Simulation summary

| Compound | Space group | Case | Theory | Remark | Result |
|---|---|---|---|---|---|
| MoPAs | Cmc2_1 | - | PBE | - | DOS within ~0.2 eV of EF 0.178 states/eV per atom |
| hcp iron | P6_3/mmc | +2.25% (10-10) biaxial strain, out-of-plane dimension fixed | LDA | doubtful | DOS within ~0.2 eV of EF 1.353 states/eV per atom; mean magnitude of the group velocity on the Fermi surface 3.449 10⁵ m/s |
| Ti2AlAs3 | P-6m2 | - | PBEsol | - | DOS within ~0.2 eV of EF 0.467 states/eV per atom |
| In2PSb | R3m | +0.75% strain applied along the [0001] axis | PBEsol | - | DOS within ~0.2 eV of EF 0.049 states/eV per atom; energy difference ΔE with respect to the unstrained lattice 0.322 meV per atom; σ_uniaxial (tensile > 0) 0.643 GPa |
| TaPtSe4 | P2/m | 1 GPa | optB88-vdW | - | DOS within ~0.2 eV of EF 0.579 states/eV per atom |
| PdAg4Cd2In | R-3m | 6 GPa | PBEsol | - | DOS within ~0.2 eV of EF 0.276 states/eV per atom |
| InSbS3 | C2/m | constrained to the BiSbS3 lattice | LDA | doubtful | DOS within ~0.2 eV of EF 0.125 states/eV per atom |
| Sr2SbNbO6 | P4/mmm | - | PBE | - | DOS within ~0.2 eV of EF 0.183 states/eV per atom |
| diplatinum silicide | P6_3/mmc | 3 GPa | LDA | - | DOS within ~0.2 eV of EF 0.402 states/eV per atom |
| Zn3Ge2 | P4/mbm | 12 GPa | LDA | - | DOS within ~0.2 eV of EF 0.333 states/eV per atom |
| copper dialuminide | I4/mmm | constrained to the RuAl2 lattice | r2SCAN | - | DOS within ~0.2 eV of EF 0.394 states/eV per atom; mean magnitude of the group velocity on the Fermi surface 10.30 10⁵ m/s; C11 82.45 GPa; C12 147.4 GPa; C13 141.9 GPa; C33 128.8 GPa |
| CaCuO2 | P4/mmm | -1.5% biaxial strain in the (100) plane | PBEsol | - | DOS within ~0.2 eV of EF 0.175 states/eV per atom; mean magnitude of the group velocity on the Fermi surface 6.696 10⁵ m/s; energy difference ΔE with respect to the unstrained lattice 4.437 meV per atom; average in-plane stress (tensile positive) -3.910 GPa |